Simulation summary

r²SCAN+rVV10 gives InAgLa₂Se₅ in Pnma an electron density of states mass of 0.45 m_e, an effective density of conduction states at 300 K of 7.5e+18 per cm³, a distance to the next conduction band of 0.00 eV, a hole mass of 1.6 m_e, a hole density of states mass of 5.0 m_e and an effective density of valence states at 300 K of 2.8e+20 per cm³.